{"compound": "Mg₃Ir", "space_group": "P6₃cm", "method": "DFT-r2SCAN", "closest Mg–Ir contact distance [angstrom]": 2.64}
{"compound": "paraelectric SbSI", "space_group": "Pnma", "method": "r2SCAN+rVV10", "calculated smallest direct gap including spin–orbit coupling (SOC) [eV]": 1.78, "experimental value": "smallest direct gap 1.88 eV (paraelectric, along c, 298 K, E parallel to c, absorption edge)"}
{"compound": "Sc₃Mo₂Ge₄", "space_group": "Pnma", "method": "DFT-r2SCAN", "volume [A^3/atom]": 17.3}
{"compound": "VRh₃Zn₂", "space_group": "Cmmm", "method": "DFT-r2SCAN", "intensity reflection coefficient at 450 nm [%]": 64, "intensity reflection coefficient at 550 nm [%]": 60, "intensity reflection coefficient at 633 nm [%]": 58, "intensity reflection coefficient at 650 nm [%]": 58}
{"compound": "SrAg₂Zn₁₀", "space_group": "Fmmm", "method": "DFT-r2SCAN", "Sr-site Vzz [×10²¹ V/m²]": -2.80, "Sr-site field-gradient asymmetry parameter": 0.96, "unsigned quadrupole coupling constant (QCC) of Sr [MHz]": 20.6, "maximum strontium nuclear quadrupole resonance (NQR) frequency [MHz]": 3.16, "Ag-site Vzz [×10²¹ V/m²]": -4.74, "Ag-site field-gradient asymmetry parameter": 0.37}
{"compound": "C₂₀H₂₀CoN₂O₈", "space_group": "P-1", "method": "r2SCAN+rVV10", "closest H–O contact distance [angstrom]": 0.98, "closest H–C contact distance [angstrom]": 1.08, "closest C–O contact distance [angstrom]": 1.24, "closest N–C contact distance [angstrom]": 1.34, "closest C–C contact distance [angstrom]": 1.38, "closest Co–O contact distance [angstrom]": 2.08}
{"compound": "PtGeS", "space_group": "Pca21", "method": "DFT-r2SCAN", "electron density-of-states effective mass [m₀]": 0.66, "effective DOS Nc (T = 300 K) [cm^-3]": 1.3e+19, "energy offset of the second conduction band from the first [eV]": 0.34, "hole effective mass mp* [m₀]": 0.43, "hole density-of-states effective mass [m₀]": 1.2, "NV (300 K) [cm^-3]": 3.4e+19}
{"compound": "Ti₃Pt₃Al₂", "space_group": "P6₃/mcm", "method": "DFT-r2SCAN", "mean ε2 over 800–2500 nm (interband only, no Drude term)": 42}